Calculated properties

OH on Ir(111) with 2.9 preadsorbed PF3 per nm², 1.03 nm² cell / optB88-vdW//rev-vdW-DF2 (remark: the same calculation in rev-vdW-DF2 missed its lab check on clean surfaces) / E_f (vs. H2O(g), H2(g)) 0.17 eV / change in adsorption energy relative to the clean surface (positive = weaker binding) -0.01 eV
Co(CH3C(O)CC(CH3)O)(acac)2 adsorbed on Co/Si-terminated CoSi2(110), acac: acetylacetonate / optB88-vdW//rev-vdW-DF2 (remark: the same calculation in rev-vdW-DF2 missed its lab check; some starts fell apart, so it may be short-lived) / E_f (vs. Co(s), CH4(g), H2O(g), H2(g)) 12.53 eV